Calculated properties

When a sheet of TaS2 (two layers, turned 180°, S over a hollow) is calculated with DFT-PBEsol, the work function is 6.0 eV.